Computed values

compound; system; theory; remark; 0/-1 trap level above the silicon valence band edge [eV]
N on Si's site near the interface of nitrided SiO2 on Si(001); z = 2.6 Å into Si, with z = 0 at interface 1; TASK; "one site in one model; includes a wider rearrangement of the stack; the same calculation in HSE06 missed its lab check"; 0.02